Calculated properties

We ran transition-state theory on ωB97M-V//r²SCAN+rVV10 on the reaction O-[C3H9Si]* + HfCpCl3 → O-Hf(C5H5)Cl2* + [C3H9Si]Cl (HfCpCl3 = trichloro(cyclopentadienyl)hafnium) at a full inhibitor layer of (dimethylamino)trimethylsilane (bound by SiMe3(NMe2) + H* → SiC3H9* + C2H7N; 2.5 per nm²) on amorphous HfO2 with 6.7 OH per nm² (1.19 nm² cell, gas at 10 Pa) (remark: not checked against measurements; one patch of a glass that a learned potential made; with estimated vibrations) and found that its log k (base 10, k in s⁻¹) for the surface reaction from the adsorbed state at 250 °C is -10.0.

We ran transition-state theory on rev-vdW-DF2//r²SCAN+rVV10 on the reaction [C4H3S]* + HfCp(NMe2)3 → NMe2* + [C4H3S]Hf(C5H5)(NMe2)2* (HfCp(NMe2)3 = (cyclopentadienyl)tris(dimethylamido)hafnium) at a full inhibitor layer of thiophene (bound by thiophene → C4H3S* + ½ H2; 4.7 per nm²), less one molecule per cell, on Cu(111) (clean surface) (10 Pa gas pressure, 1.48 nm² cell) (remark: not checked against measurements; from a constrained structure, not a true saddle; with estimated vibrations) and found that its log k (base 10, k in s⁻¹) for the surface reaction from the adsorbed state at 250 °C is -11.3.

When the reaction O-[C6H15Si]* + Ru(EtCp)2 → O-Ru(EtCp)* + [C6H15Si]EtCp (Ru(EtCp)2 = bis(ethylcyclopentadienyl)ruthenium) at a full inhibitor layer of (tert-butyl)(dimethylamino)dimethylsilane (bound by SiMe2(tBu)(NMe2) + H* → SiC6H15* + C2H7N; 2.1 per nm²), less one molecule per cell, on a-SiO2 with a surface OH coverage of 4.1 per nm² (10 Pa gas pressure, 1.45 nm² cell) is calculated with transition-state theory on ωB97M-V//r²SCAN+rVV10 (remark: not checked against measurements; from a constrained structure, not a true saddle; one patch of a glass that a learned potential made; the slab has a lower form; with estimated vibrations), the log k (base 10, k in s⁻¹) for the surface reaction from the adsorbed state at 250 °C is -39.4.

We ran transition-state theory on rev-vdW-DF2//r²SCAN+rVV10 on the reaction [C4H9S]* + Hf(NMe2)4 → NMe2* + [C4H9S]Hf(NMe2)3 (Hf(NMe2)4 = tetrakis(dimethylamido)hafnium) at a full inhibitor layer of butanethiol (bound by BuSH → C4H9S* + ½ H2; 6.1 per nm²), less one molecule per cell, on W(110) (clean surface) (10 Pa gas pressure, 1.48 nm² cell) (remark: not checked against measurements; from a constrained structure, not a true saddle; the reference layer relaxed to a lower form; with estimated vibrations) and found that its log k (base 10, k in s⁻¹) for the surface reaction from the adsorbed state at 250 °C is -46.2.

When the reaction Ru(C6H6)(chd) → Ru(C6H6)* + chd (Ru(C6H6)(chd) = (benzene)(1,3-cyclohexadiene)ruthenium) on O-covered TiN(111) (1 ML O in the sites the next N layer would occupy), 1/3 of the O carrying H (10 Pa gas pressure, 0.93 nm² cell) is calculated with transition-state theory on optB88-vdW//r²SCAN+rVV10 (remark: r2SCAN+rVV10 missed its lab check on sticking probabilities; crowded by its periodic images; its electronic state is in doubt; with estimated vibrations), the log k (base 10, k in s⁻¹) for the surface reaction from the adsorbed state at 250 °C is -11.1.

We ran transition-state theory on rev-vdW-DF2//r²SCAN+rVV10 on the reaction WCl5 → WCl4* + Cl* on Mo(110) (clean surface) (10 Pa gas pressure, 1.12 nm² cell) (remark: this method missed its lab check on sticking probabilities; a lower path may exist; a structure isn't fully relaxed; with estimated vibrations) and found that its log k (base 10, k in s⁻¹) for the surface reaction from the adsorbed state at 250 °C is 11.5.

We ran transition-state theory on optB88-vdW//r²SCAN+rVV10 on the reaction [C6H5N]H* + Ru(EtCp)2 → [C6H5N]Ru(EtCp)* + EtCpH (Ru(EtCp)2 = bis(ethylcyclopentadienyl)ruthenium) at a full inhibitor layer of aniline (bound by aniline → C6H6N* + ½ H2; 3.0 per nm²), less one molecule per cell, on Rh(111) (clean surface) (10 Pa gas pressure, 0.99 nm² cell) (remark: not checked against measurements; an unconfirmed saddle; its electronic state is in doubt; r2SCAN+rVV10's magnetism here may be an artefact; with estimated vibrations) and found that its log k (base 10, k in s⁻¹) for the surface reaction from the adsorbed state at 250 °C is -6.6.

When the reaction O-H* + Ru(tmm)(CO)3 → O-Ru(CO)3(tmm·H)* (Ru(tmm)(CO)3 = tricarbonyl(trimethylenemethane)ruthenium) on hydroxylated (0001) face of hexagonal La2O3 at an areal OH density of 10.0 nm⁻² (10 Pa gas pressure, 1.20 nm² cell) is calculated with transition-state theory on optB88-vdW//r²SCAN+rVV10 (remark: r2SCAN+rVV10 missed its lab check on sticking probabilities; includes a rearrangement of the surface; the saddle may be that of another motion; the slab has a lower form; the surface has many forms, and lower ones may exist; with estimated vibrations), the log k (base 10, k in s⁻¹) for the surface reaction from the adsorbed state at 250 °C is 3.5.

We ran transition-state theory on optB88-vdW//r²SCAN+rVV10 on the reaction Ta(NtBu)(NMe2)3 → Ta(NtBu)(NMe2)2* + NMe2* (Ta(NtBu)(NMe2)3 = (tert-butylimido)tris(dimethylamido)tantalum) at a full inhibitor layer of (dimethylamino)trimethylsilane (bound by SiMe3(NMe2) → SiC5H14N* + ½ H2; 1.9 per nm²) on bare Ru(0001) (1.57 nm² cell, gas at 10 Pa) (remark: not checked against measurements; from a constrained structure, not a true saddle; the inhibitors move aside, over an unknown barrier; with estimated vibrations) and found that its log k (base 10, k in s⁻¹) for the surface reaction from the adsorbed state at 250 °C is -12.0.

We ran transition-state theory on HSE06-D3(BJ)//r²SCAN+rVV10 on the reaction O-[C6H11]* + HfCl4 → O-HfCl3* + [C6H11]Cl at a full inhibitor layer of 3-hexyne (bound by hexyne + H* → C6H11*; 2.7 per nm²), less one molecule per cell, on amorphous WO3 with 4.1 OH per nm² (a model of tungsten's native oxide) (1.46 nm² cell, gas at 10 Pa) (remark: not checked against measurements; from a constrained structure, not a true saddle; its electronic state is in doubt; one patch of a glass that a learned potential made; other bonds change too; with estimated vibrations) and found that its log k (base 10, k in s⁻¹) for the surface reaction from the adsorbed state at 250 °C is -11.1.

When the reaction Hf(NMe2)4 → Hf(NMe2)3* + NMe2* (Hf(NMe2)4 = tetrakis(dimethylamido)hafnium) at a full inhibitor layer of butylphosphonic acid (bound by BuPO3H2 → PC4H10O3* + ½ H2; 4.8 per nm²) on Pt(111) (clean surface) (10 Pa gas pressure, 1.67 nm² cell) is calculated with transition-state theory on rev-vdW-DF2//r²SCAN+rVV10 (remark: not checked against measurements; a surface atom is drawn up, over an unknown barrier; from a constrained structure, not a true saddle; the inhibitors move aside, over an unknown barrier; with estimated vibrations), the log k (base 10, k in s⁻¹) for the surface reaction from the adsorbed state at 250 °C is -24.5.

We ran transition-state theory on rev-vdW-DF2//r²SCAN+rVV10 on the reaction [C6H5FN]* + MoCl5 → Cl* + [C6H5FN]MoCl4 at a full inhibitor layer of FC6H4NH2 (bound by FC6H4NH2 + OH* → C6H5NF* + H2O; 3.6 per nm²), less one molecule per cell, on a-Al2O3 with a surface OH coverage of 7.2 per nm² (10 Pa gas pressure, 1.11 nm² cell) (remark: not checked against measurements; from a constrained structure, not a true saddle; one patch of a glass that a learned potential made; the products lie above the transition state; the slab has a lower form; with estimated vibrations) and found that its log k (base 10, k in s⁻¹) for the surface reaction from the adsorbed state at 400 °C is 6.0.

When the reaction O-[C5H13O2Si]* + MoCl5 → O-MoCl4* + [C5H13O2Si]Cl* at a full inhibitor layer of trimethoxy(propyl)silane (bound by Si(nPr)(OMe)3 + H* → SiC5H13O2* + CH4O; 2.3 per nm²), less one molecule per cell, on hydroxylated monoclinic ZrO2(-111), with 4.5 bridging OH per nm² (1.33 nm² cell, gas at 10 Pa) is calculated with transition-state theory on optB88-vdW//r²SCAN+rVV10 (remark: not checked against measurements; an unconfirmed saddle; other bonds change too; with estimated vibrations), the log k (base 10, k in s⁻¹) for the surface reaction from the adsorbed state at 400 °C is 7.2.

We ran transition-state theory on HSE06-D3(BJ)//r²SCAN+rVV10 on the reaction Ru(tmm)(CO)3 → Ru(tmm)(CO)2* + CO (Ru(tmm)(CO)3 = tricarbonyl(trimethylenemethane)ruthenium) at a full inhibitor layer of ethanol (bound by EtOH + OH* → C2H5O* + H2O; 5.7 per nm²) on wurtzite CoO(0001) with 5.7 bridging OH per nm² (a model of cobalt's native oxide) (1.40 nm² cell, gas at 10 Pa) (remark: not checked against measurements; from a constrained structure, not a true saddle; the inhibitors move aside, over an unknown barrier; with estimated vibrations) and found that its log k (base 10, k in s⁻¹) for the surface reaction from the adsorbed state at 250 °C is -39.5.

We ran transition-state theory on rev-vdW-DF2//r²SCAN+rVV10 on the reaction Si-H* + Ru(dmbd)(CO)3 → Si-Ru(CO)3(dmbd·H)* (Ru(dmbd)(CO)3 = tricarbonyl(2,3-dimethylbutadiene)ruthenium) on β-Si3N4(0001) with Si-H and NH surface densities of 6.0 and 6.0 nm⁻² (10 Pa gas pressure, 1.50 nm² cell) (remark: this method missed its lab check on sticking probabilities; with estimated vibrations) and found that its log k (base 10, k in s⁻¹) for the surface reaction from the adsorbed state at 250 °C is -5.4.

When the reaction [C6H6N]* + Hf(NMe2)4 → NMe2* + [C6H6N]Hf(NMe2)3* (Hf(NMe2)4 = tetrakis(dimethylamido)hafnium) at a full inhibitor layer of aniline (bound by aniline → C6H6N* + ½ H2; 3.9 per nm²), less one molecule per cell, on bare cubic TaN(100), distorted (1.54 nm² cell, gas at 10 Pa) is calculated with transition-state theory on rev-vdW-DF2//r²SCAN+rVV10 (remark: not checked against measurements; an upper limit; from a constrained structure, not a true saddle; its electronic state is in doubt; the ideal slab's distortion is peculiar to this cell; the true top may be higher; with estimated vibrations), the log k (base 10, k in s⁻¹) for the surface reaction from the adsorbed state at 250 °C is -20.4.

We ran transition-state theory on HSE06-D3(BJ)//r²SCAN+rVV10 on the reaction Hf(NEtMe)4 → Hf(NEtMe)3* + NEtMe* (with further changes of bonds; Hf(NEtMe)4 = tetrakis(ethylmethylamido)hafnium) on hydroxylated wurtzite ZnO(0001) (5.6 bridging OH/nm²) (10 Pa gas pressure, 1.08 nm² cell) (remark: r2SCAN+rVV10 missed its lab check on sticking probabilities; crowded by its periodic images; includes a rearrangement of the surface; the polar slab has an unscreened field) and found that its log k (base 10, k in s⁻¹) for the surface reaction from the adsorbed state at 250 °C is 7.1.

When the reaction Hf(NMe2)4 → C8H23HfN4* + H* (by C-H scission; Hf(NMe2)4 = tetrakis(dimethylamido)hafnium) at a full inhibitor layer of butanethiol (bound by BuSH + OH* → C4H9S* + H2O; 3.8 per nm²) on amorphous RuO2 film on Ru(0001) bearing 3.8 OH/nm² (model of the native oxide on Ru) (10 Pa gas pressure, 1.57 nm² cell) is calculated with transition-state theory on optB88-vdW//r²SCAN+rVV10 (remark: not checked against measurements; an unconfirmed saddle; its electronic state is in doubt; one patch of a glass that a learned potential made; with estimated vibrations), the log k (base 10, k in s⁻¹) for the surface reaction from the adsorbed state at 250 °C is -3.3.